First-principles data

Within PBEsol ΔSCF on r2SCAN+rVV10 geometries, a C atom (bonded to H, C and S, and to Si of the surface; one of 2 alike) of intact adsorbed thiophene on bare Si(100), with buckled dimers (p(2×2)) (coverage 0.85 per nm²) (remark: not checked against measurements) is found to have a core-level C 1s binding-energy shift (relative to C bonded to H, C and S in gaseous thiophene) of -1.10 eV.

Within r2SCAN, an O atom (bonded to 1 In and 3 Ga at 1.88 to 2.13 Å) in non-crystalline In-Ga oxide of metal composition In:Ga = 1:5 (pristine, quenched model 1) (remark: such values missed their lab check; a learned potential made the glass) is found to have a ¹⁷O QCC (C_Q) of -1.39 MHz and a quadrupolar asymmetry of 0.85.